First-principles data

a-In-Zn-O (cation ratio In:Zn = 2:1), O atom (neighbours In at 2.11 Å (which has 5 O), In at 2.16 Å (5 O), In at 2.19 Å (6 O), In at 2.31 Å (6 O); 2.42 Å from the defect) at an O vacancy (charge 0; the missing O was bonded to 4 In; nearest metals In at 2.0 Å, In at 2.0 Å, In at 2.5 Å, In at 2.6 Å and In at 3.3 Å) by LAK ΔSCF on r2SCAN geometries (remark: not checked against measurements; a learned potential made the glass; it may ionize in a larger cell; includes a lasting rearrangement of the glass) => E_B(O 1s) − ⟨E_B(O 1s, defect-free film)⟩ 0.04 eV
gas-phase dissociation TeH(NHtBu) → Te(NHtBu) + H by PBE0-D3(BJ)//ωB97X-D3(BJ) (remark: not checked against measurements) => dissociation energy at 0 K 2.45 eV
H added to a Ga vacancy near the interface of amorphous HfO2 on amorphous InGaZnO4, 1.0 Å into the amorphous InGaZnO4 from interface 1 by TASK (remark: one site in one model; the glass itself may hold the carrier; includes a wider rearrangement of the stack; an unsure charge correction; a broken-symmetry spin state; its depth differs with its charge; the same calculation in HSE06 missed its lab check) => thermodynamic charge-state transition energy (+4/+1) measured from the valence band top of amorphous InGaZnO4 0.38 eV
gaseous SiMe2(NMe2)2, name: bis(dimethylamino)dimethylsilane by binary-encounter-Bethe (BEB) theory on G0W0 levels//ωB97X-D3(BJ) (remark: not checked against measurements) => total electron ionization cross section at 70 eV 27.3 Å², total electron ionization cross section at 100 eV 26.4 Å², total electron ionization cross section at 200 eV 20.7 Å², total electron ionization cross section at 500 eV 12.0 Å², total electron ionization cross section at 1000 eV 7.22 Å²
bixbyite In2O3, Mo_In-F_i, charge +1, spin 1/2, on the In site with 6 O at a mean 2.19 Å, about C1 symmetry, nucleus: In with 6 O at 2.12 to 2.25 Å, 3.37 Å from the atom with the most spin by hybrid DFT (HSE06) => quadrupolar coupling constant C_Q of ¹¹⁵In 130 MHz, electric field gradient asymmetry parameter 0.58, integrated spin magnetization in the atom's Voronoi volume 0.005 electrons, s-projected spin magnetization within the atom's PAW sphere 0.004 electrons, PAW-sphere p spin population of the atom 0.002 electrons
amorphous In-Ga oxide (In:Ga = 2:1), O atom (bonded to 3 Ga; 3.50 Å from the defect) at interstitial H (charge +1; as a hydroxyl; nearest metals In at 2.4 Å, In at 2.4 Å, In at 3.0 Å, Ga at 3.1 Å and Ga at 3.1 Å) by DFT (r2SCAN) (remark: such values missed their lab check; a learned potential made the glass) => ¹⁷O QCC (C_Q) 7.02 MHz, quadrupolar asymmetry parameter η_Q 0.39
Co substituting for Ni at the Σ5 (210)[001] symmetric tilt grain boundary in CsCl-type NiAl, 5.45 solute atoms per nm² by r2SCAN + Landauer transport (remark: this method missed its lab check on pure metals' clean boundaries; the solute hardly binds there; the solute's site lies off the boundary plane; what a magnetic solute adds depends strongly on the functional; the functionals differ on the solute's moment; may not be converged) => RA of the spin-up channel alone 1.54 fΩ m², specific resistance, ↓ spin channel only 3.59 fΩ m²
the reactant complex of the gas-phase protolysis Sn(N(CH3)2)4 + N2H4 → Sn(N(CH3)2)3(NH2NH) + HN(CH3)2, singlet by ωB97X-D3(BJ) => S − S(separated reactants) at 298 K and 1 bar -165.7 J/(mol K), Hirshfeld charge of the first reactant fragment -0.09 e